Formula & Symmetry & Method & Remark & Piezoelectric constant e$_{11}$ [C/m2] & Piezoelectric constant e$_{12}$ [C/m2] & Piezoelectric constant e$_{13}$ [C/m2] & Piezoelectric constant e$_{15}$ [C/m2] & Piezoelectric constant e$_{24}$ [C/m2] & Piezoelectric constant e$_{26}$ [C/m2] \\
\hline
MnPtSbO6 & Pc & r2SCAN+U and HSE06 & signs depend on the cell's orientation & -0.13 & -0.09 & 0.12 & 0.08 & 0.08 & 0.05 \\